Computed values

- tetragonal V3Fe3Co2 (space group P-4m2), -0.5% biaxial strain in the (001) plane: DFT-r2SCAN (remark: doubtful) electronic density of states near the Fermi level (within about 0.2 eV) 0.387 states/eV per atom, spin polarisation in the vicinity of the Fermi level 39.35 %, highest spin moment of any atom 2.761 μ_B
- HfMoS4 (space group P-6m2), -1.5% biaxial strain in the (0001) plane, other dimensions held: LDA+SOC (remark: doubtful) electronic density of states near the Fermi level (within about 0.2 eV) 0.129 states/eV per atom
- monoclinic FeSbTe4 (space group P2/m), +5.4% shear strain between [010] and [001]: rev-vdW-DF2 electronic density of states near the Fermi level (within about 0.2 eV) 0.586 states/eV per atom, total energy per atom referenced to zero strain 8.992 meV atom⁻¹, shear stress τ 1.986 GPa
- orthorhombic Nb3MoRu4 (space group Pmmm): DFT-r2SCAN electronic density of states near the Fermi level (within about 0.2 eV) 1.043 states/eV per atom